Calculated properties

Calculations on wolframite-type iron tungstate with Meep, on r2SCAN with the gap of HSE06 yield a WGP ER (λ = 193 nm) of 35.8 dB and a wire-grid transmittance T at λ = 193 nm of 23 %. Calculations on GeSeS [P2₁/c] with Meep, on r2SCAN with the gap of HSE06 yield a WGP ER (λ = 193 nm) of 32.2 dB and a wire-grid transmittance T at λ = 193 nm of 25 %. With Meep, on r2SCAN with the gap of HSE06, we obtain for SnFeCuLiS₄ [Pc] a WGP ER (λ = 193 nm) of 41.9 dB and a wire-grid transmittance T at λ = 193 nm of 26 %.